## all-amorphous Al2O3-on-InGa3Zn2O8 stack, Zn atom (bonded to 4 O at 1.89 to 2.19 Å; 2.9 Å from the defect's centre; 0.4 Å into the amorphous InGa3Zn2O8 from the interface) at an O vacancy with added 2 H (charge +4; 1.1 Å into the amorphous Al2O3 from the interface) in a stack
hybrid DFT (HSE06) results
remark: one small model of the interface; includes a wider rearrangement of the stack; atoms move off their sites; the passivant doesn't stay bonded at the defect
Zn IAO charge (ground state): 1.54 e